First-principles data

formula; space group; case; functional; remark; result
In₂BAs₃; P3m1; -; GGA-PBE; doubtful: it includes the strain energy of another functional's geometry; formation energy from the elements 0.15 eV atom⁻¹
Ti₃Al; P6₃/mmc; Hᵢ×, 24-atom cell, Al-rich; GGA-PBE; doubtful: it includes the strain energy of another functional's geometry; formation energy -0.62 eV
(100)-oriented LaNi₂Ge₂ surface; I4/mmm; 4.2 Å film; LDA; doubtful: it includes the strain energy of another functional's geometry; surface formation energy 1.48 J m⁻²
HfTaCN; P1; Zr_Hf (site 2 of 3), 1 in 6; GGA-PBEsol; -; D(E) averaged from about 0.4 eV below to about 0.4 eV above E_F 0.256 states/eV per atom
(110)-oriented Heusler MnCo₂Si surface; Fm-3m; 3.9 Å film; GGA-PBE; -; "D(E) averaged from about 0.2 eV below to about 0.2 eV above E_F 0.880 states/eV per atom; spin polarisation near the Fermi level 4.08 %; largest local magnetic moment (spin contribution) 3.502 μB"
SiGeC₂; Cm; -; GGA-PBEsol; -; "average distance d_avg from Si to the 4 nearest atoms 1.889 angstrom; average distance d_avg from Ge to the 4 nearest atoms 1.975 angstrom"
rock-salt TaC; Fm-3m; neutral H interstitial, 32-atom cell, C-rich; GGA-PBE; -; formation energy 2.03 eV
Fe₂B; I4/mcm; Hᵢ×, 24-atom cell, B-rich; r²SCAN; doubtful: it includes the strain energy of another functional's geometry; formation energy 1.01 eV